DFT results

According to r2SCAN+U, Co3B7O13I (space group R3c, No. 161) (at 600 kelvin) has a frequency below which heat is carried (50%) of 70 cm-1 and a frequency below which heat is carried (90%) of 465 cm-1. At the r2SCAN+rVV10 level, BiAsSe (space group Pnma, No. 62) (at 600 kelvin) shows a frequency below which heat is carried (50%) of 40 cm-1 and a frequency below which heat is carried (90%) of 165 cm-1. At the r²SCAN level, PtGaTaO6 (space group P4_2nm, No. 102) (at 600 kelvin) shows a frequency below which heat is carried (50%) of 67 cm-1 and a frequency below which heat is carried (90%) of 183 cm-1. According to r²SCAN, Rb2ScSi4O10F (space group I4/m, No. 87) (at 600 kelvin) has a frequency below which heat is carried (50%) of 131 cm-1 and a frequency below which heat is carried (90%) of 469 cm-1. According to r²SCAN, KLiSe (space group P4/nmm) (at 300 K) has a frequency below which heat is carried (50%) of 71 cm-1 and a frequency below which heat is carried (90%) of 122 cm-1. According to r²SCAN, GdNbO4 (space group C2/c) (at 600 K) has a frequency below which heat is carried (50%) of 72 cm-1 and a frequency below which heat is carried (90%) of 385 cm-1. At the r2SCAN+rVV10 level, BaGd2Te4 (space group Pnma, No. 62) (at 600 kelvin) shows a frequency below which heat is carried (50%) of 31 cm-1 and a frequency below which heat is carried (90%) of 80 cm-1. According to r2SCAN+U, Sr3CoInO6 (space group R-3c, No. 167) (at 600 kelvin) has a frequency below which heat is carried (50%) of 63 cm-1 and a frequency below which heat is carried (90%) of 178 cm-1. According to r²SCAN, monoclinic double perovskite Sr2HoSbO6 (at 300 kelvin) has a frequency below which heat is carried (50%) of 59 cm-1 and a frequency below which heat is carried (90%) of 170 cm-1. According to r²SCAN, Mg2ZnBN3 (space group P6_3/mmc, No. 194) (at 600 kelvin) has a frequency below which heat is carried (50%) of 132 cm-1 and a frequency below which heat is carried (90%) of 270 cm-1. At the r2SCAN+U level, FeAlTeO6 (space group P-31c, No. 163) (at 300 kelvin) shows a frequency below which heat is carried (50%) of 91 cm-1 and a frequency below which heat is carried (90%) of 287 cm-1. At the r²SCAN level, V8N (space group P4_2/mnm, No. 136) (at 300 kelvin) shows a frequency below which heat is carried (50%) of 144 cm-1 and a frequency below which heat is carried (90%) of 225 cm-1. According to r²SCAN, Ca2LaTaO6 (space group Pc, No. 7) (at 300 kelvin) has a frequency below which heat is carried (50%) of 48 cm-1 and a frequency below which heat is carried (90%) of 241 cm-1. At the r2SCAN+rVV10 level, CaMn8S16 (space group P-3m1) (at 300 K) shows a frequency below which heat is carried (50%) of 71 cm-1 and a frequency below which heat is carried (90%) of 163 cm-1. At the r²SCAN level, CaNb2O4 (space group Pbcm, No. 57) (at 600 kelvin) shows a frequency below which heat is carried (50%) of 109 cm-1 and a frequency below which heat is carried (90%) of 272 cm-1. According to r2SCAN+U, garnet-type Mn3Fe2Ge3O12 (at 300 kelvin) has a frequency below which heat is carried (50%) of 76 cm-1 and a frequency below which heat is carried (90%) of 357 cm-1. According to r²SCAN, NaLi2PO4 (space group Pnma) (at 600 K) has a frequency below which heat is carried (50%) of 74 cm-1 and a frequency below which heat is carried (90%) of 270 cm-1. According to r²SCAN, Ba2Cu(AsO4)2 (space group C2/m, No. 12) (at 600 kelvin) has a frequency below which heat is carried (50%) of 49 cm-1 and a frequency below which heat is carried (90%) of 381 cm-1. At the r2SCAN+rVV10 level, GaSiTe (space group R-3m, No. 166) (at 600 kelvin) shows a frequency below which heat is carried (50%) of 57 cm-1 and a frequency below which heat is carried (90%) of 168 cm-1. According to r2SCAN+rVV10, KGdTe4 (space group P4/nbm, No. 125) (at 600 kelvin) has a frequency below which heat is carried (50%) of 36 cm-1 and a frequency below which heat is carried (90%) of 81 cm-1. According to r²SCAN, Nb2Ir2InSb (space group I-42d, No. 122) (at 300 kelvin) has a frequency below which heat is carried (50%) of 60 cm-1 and a frequency below which heat is carried (90%) of 152 cm-1. At the r²SCAN level, CaHfSi2O7 (space group C2, No. 5) (at 600 kelvin) shows a frequency below which heat is carried (50%) of 85 cm-1 and a frequency below which heat is carried (90%) of 476 cm-1. At the r²SCAN level, SrTiTeO6 (space group P-31c, No. 163) (at 600 kelvin) shows a frequency below which heat is carried (50%) of 63 cm-1 and a frequency below which heat is carried (90%) of 186 cm-1. At the r²SCAN level, güggenite (Cu2MgO3) (at 600 kelvin) shows a frequency below which heat is carried (50%) of 65 cm-1 and a frequency below which heat is carried (90%) of 251 cm-1.